Within TM, Cr$_2$OSBr$_2$ [Pmmn] is found to have a harmonic average of the effective mass of holes over crystal directions of 0.908 m_0 and a highest spin moment of any atom of 2.982 Bohr magnetons.
LaBiO3 [P-3m1] was studied in PBEsol, where its harmonic average of the effective mass of holes over crystal directions equals 1.850 m_0.
Within r2SCAN, Al$_3$SiCP$_2$N [Pm] is found to have a harmonic average of the effective mass of holes over crystal directions of 0.415 m_0.
Within optB88-vdW, C$_8$H$_{32}$B$_6$CrO$_2$ [P2$_1$/c] (4.5 GPa) (remark: not the ground state; doubtful: the run may have ended in a false, metastable or unconverged electronic or spin state) is found to have a harmonic average of the effective mass of holes over crystal directions of 8.236 m_0 and a highest spin moment of any atom of 1.792 Bohr magnetons.
Cd$_3$Zn$_4$SSe$_6$ [Cm] was studied in PBEsol, where its harmonic average of the effective mass of holes over crystal directions equals 0.203 m_0.
Within HSE06, NaBaLaBr$_6$ [P3] (biaxially strained by +1% in the (0001) plane) (remark: doubtful) is found to have a harmonic average of the effective mass of holes over crystal directions of 0.912 m_0.
HfZrO2Se2 [Pmm2] was studied in rSCAN, where its harmonic average of the effective mass of holes over crystal directions equals 0.429 m_0.
Within LMBJ, Rb$_2$PdO$_2$ [Immm] (remark: doubtful) is found to have a harmonic average of the effective mass of holes over crystal directions of 2.209 m_0.
Sr2SnPbO6 [C2/m] was studied in r2SCAN-L (remark: doubtful), where its harmonic average of the effective mass of holes over crystal directions equals 1.982 m_0.
Within rVV10, C$_{10}$H$_5$ClF$_2$P$_2$OS [P-1] (remark: doubtful) is found to have a harmonic average of the effective mass of holes over crystal directions of 3.060 m_0.
Within r2SCAN, InAl$_5$As$_3$P$_3$ [P3m1] (ε_[11-20] = -0.75%, uniaxial) is found to have a harmonic average of the effective mass of holes over crystal directions of 0.329 m_0, an E(ε) − E(0) of 0.478 meV per atom and a uniaxial normal stress (compression negative) of -0.903 GPa.
Pb$_3$S$_2$Te [C2/m] (ordered, space group C2/m) was studied in AM05 (remark: doubtful), where its harmonic average of the effective mass of holes over crystal directions equals 0.131 m_0.
Within PBEsol, SrCu$_6$F$_8$ [R-3] (biaxially strained by +0.75% in the (0001) plane) (remark: doubtful) is found to have a harmonic average of the effective mass of holes over crystal directions of 5.272 m_0.
Mg$_6$SeS$_2$Te$_3$ [P31m] (biaxially strained by -0.5% in the (0001) plane) was studied in PBEsol (remark: doubtful), where its harmonic average of the effective mass of holes over crystal directions equals 0.458 m_0.
Within rVV10, C$_6$Cl$_6$ [P2$_1$/c] (under biaxial strain of +1% in the (100) plane, other dimensions fixed) (remark: doubtful) is found to have a harmonic average of the effective mass of holes over crystal directions of 3.059 m_0.
Pb2Cd2S3Se [R3m] was studied in PBEsol, where its harmonic average of the effective mass of holes over crystal directions equals 0.460 m_0.
Within r2SCAN, Pb$_4$CdS$_4$Te [I4/m] (ε_[100] = +1%, uniaxial) (remark: doubtful) is found to have a harmonic average of the effective mass of holes over crystal directions of 0.390 m_0.
C12H10Cl2ZnN2O4 [P-1] (on the lattice of C12H10Cl2HgN2O4) was studied in r2SCAN+D3(BJ) (remark: doubtful), where its harmonic average of the effective mass of holes over crystal directions equals 3.785 m_0.
C$_2$H$_8$CdI$_2$N$_4$Se$_2$ [P2$_1$/c] (at the lattice parameters of C$_2$H$_8$CdI$_2$N$_4$S$_2$) was studied in SG4, where its harmonic average of the effective mass of holes over crystal directions equals 2.251 m_0.
LaGaH4F2 [I4/mmm] was studied in EV93 (remark: doubtful), where its harmonic average of the effective mass of holes over crystal directions equals 0.613 m_0.
Within r2SCAN, CdZn$_5$S$_6$ [R3] is found to have a harmonic average of the effective mass of holes over crystal directions of 0.479 m_0.
Within TM, CaBi2O6 [P-31m] is found to have a harmonic average of the effective mass of holes over crystal directions of 3.712 m_0.
La2TaNbO8 [C2] (-0.8% biaxial strain in the (100) plane) was studied in HSE06 (remark: doubtful), where its harmonic average of the effective mass of holes over crystal directions equals 1.895 m_0.
TiSiO$_4$ [I4$_1$/a] (+4.5% axial strain along [110] at fixed cross-section) was studied in r2SCAN (remark: doubtful), where its harmonic average of the effective mass of holes over crystal directions equals 1.463 m_0.
Within HSE06, Li$_3$PO$_4$ [I-42m] (remark: doubtful) is found to have a harmonic average of the effective mass of holes over crystal directions of 6.706 m_0.
Te2SbAsCl2 [Cm, No. 8] was studied in rVV10, where its harmonic average of the effective mass of holes over crystal directions equals 0.576 m_0, its Hill shear modulus equals 15.44 GPa, its Hill Young's modulus E$_H$ equals 39.50 GPa and its Poisson's ratio (Voigt–Reuss–Hill average) equals 0.279.
TlVF$_8$ [Amm2] (ε_[001] = +2%, uniaxial) was studied in r2SCAN (remark: doubtful), where its harmonic average of the effective mass of holes over crystal directions equals 0.886 m_0.
Cs$_2$NaP [P6$_3$/mmc] was studied in r2SCAN, where its harmonic average of the effective mass of holes over crystal directions equals 2.608 m_0, its Hill shear modulus equals 6.64 GPa, its Hill Young's modulus E$_H$ equals 16.34 GPa, its C$_{11}$ equals 28.89 GPa and its C$_{12}$ equals 9.61 GPa.
Within rVV10, C3H3IO2 [Cmce] (at 1.5 GPa) is found to have a harmonic average of the effective mass of holes over crystal directions of 2.287 m_0.
MgScAlTe$_4$ [I-4] (ε_[110] = +1%, uniaxial) was studied in PBEsol (remark: doubtful), where its harmonic average of the effective mass of holes over crystal directions equals 0.960 m_0.
Within PBEsol, CuBSSe [Cc] (biaxially strained by -0.8% in the (100) plane) is found to have a harmonic average of the effective mass of holes over crystal directions of 0.348 m_0, a median energy of optical transitions of 4.832 eV, an E(ε) − E(0) of 1.490 meV per atom and a mean in-plane normal stress in the tension-positive convention of -1.905 GPa.
C$_6$H$_{12}$N$_2$O$_8$ [P-1] was studied in r2SCAN+D3(BJ)-ATM (remark: doubtful), where its harmonic average of the effective mass of holes over crystal directions equals 3.064 m_0.